With r2SCAN+rVV10//rev-vdW-DF2, we obtain for CHC adsorbed on CN-precovered Ru(0001) with 3.9 CN per nm² (1.02 nm² cell) (remark: the same calculation in rev-vdW-DF2 missed its lab check on clean surfaces) a formation energy referenced to gas-phase CH<sub>4</sub> and H<sub>2</sub> of 2.61 eV and a shift in adsorption energy vs. the clean surface (positive if weaker) of 0.62 eV.